First-principles data

Sr₂PbZrO₆ (space group #14); DFT-r2SCAN (remark: without LO-TO splitting); highest zone-center phonon frequency 712 cm⁻¹